DFT results

formula  symmetry  functional  result
Sr2MnGe2OS6  P-421m  DFT (r2SCAN)  magnetization M 0.00 μB per atom
Ag$_2$InAlSe$_4$  I$\bar{4}$  r²SCAN+rVV10  Δa/a (%) per 1% ΔV/V 0.28; percent expansion of the c axis for 1% volume expansion 0.44